First-principles data

r2SCAN with HSE06 band edges run on double perovskite La2MgTiO6, Nb incorporated on the Ti sublattice (Nb_{Ti}) (remark: further charges may be stable) finished: (+1/0) CTL above the VBM = 4.16 eV, (+1/0) CTL below the CBM = 0.78 eV
HSE run on Li8TaNb7O24 (R3, #146), Li vacancy (V_{Li}), site 3a at 0 0 0 finished: (+3/+2) CTL above the VBM = 0.80 eV, (+3/+2) CTL below the CBM = 4.32 eV